Calculated properties

- PdSn$_{2}$ [Fm$\bar{3}$m], neutral Pd on the Sn site, simulation box of 24 atoms: DFT (PBEsol) (remark: doubtful) density of states within about 0.4 eV of the Fermi energy 0.442 states/eV per atom
- Cu$_{2}$GeS$_{3}$ [Imm2], In substituting for Ge, substituted fraction x = 1/5: HSE06 hybrid DFT ΔE$_{sub}$ -0.33 eV